First-principles data

Q: What does GFN1-xTB (tight binding) give for SnSi4C5 in I-4m2?
A: The hole eff. mass (directional harmonic avg.) is 0.791 m₀, the Voigt–Reuss–Hill shear modulus is 119.7 GPa, the VRH Young's modulus is 298.4 GPa, the elastic stiffness coefficient c$_{11}$ is 409.0 GPa and the elastic stiffness coefficient c$_{12}$ is 57.37 GPa.

Q: What does PBE+U give for trigonal NaCaFeF$_{6}$ in P$\bar{3}$1c?
A: The cell length a is 5.516 Å and the unit-cell edge length c is 9.642 Å.